{"formula": "rhombohedral Al6C3N2", "sg": "R-3m, no. 166", "case": "temperature: 300, grain: 20", "xc": "HSE06 hybrid DFT", "lattice thermal conductivity along the c axis at room temperature (BTE, HSE06) [W m⁻¹ K⁻¹]": 22.87}